Simulation summary

| Crystal | Case | Theory | Remark | Result |
|---|---|---|---|---|
| interfacial In in the Rh(111)/Ti-TiN(111) coincidence interface (Ti-terminated TiN) | A = 1.00 nm² per solute, coincidence lattice of 16:13 surface meshes, azimuthal rotation 13.9°, TiN strained by -0.4% and -0.4% | DFT (r2SCAN) | not checked against measurements; an idealized interface, with no sites tried inside the TiN; the conductor would break within itself first | free-surface segregation energy, solute on the TiN fracture surface, referenced to a substitutional site in bulk rhodium (negative if bound) -0.09 eV |
| Ti at the coincidence interface of Rh(111) with two sheets of graphene | one solute atom per 0.81 nm², matched at 13:16 surface cells, rotated by 13.9°, graphene strained by -1.6% and -1.6% | r²SCAN+rVV10 | not checked against measurements; an idealized interface, with no sites tried inside the graphene; the host has moments that may be an artifact | free-surface segregation energy from a substitutional site in bulk Rh (negative if bound) (solute on the graphene fracture surface) 6.09 eV |